At the rev-vdW-DF2 level, VTe2 (P63mc) (+0.75% biaxial strain in the (0001) plane) shows a lattice strain Δd/d0 of the (0001) planes of -0.852 %.